r2SCAN meta-GGA run on MgLa4Al in P4/mmm (remark: doubtful) finished: density of states within about 0.2 eV of the Fermi level = 1.222 states/eV per atom
r2SCAN-L run on SrTiPt2Ga in I-4m2, -0.5% biaxial strain in the (001) plane finished: density of states within about 0.2 eV of the Fermi level = 1.008 states/eV per atom, energy relative to the unstrained cell = 0.517 meV/atom, mean in-plane stress, positive in tension = -0.543 GPa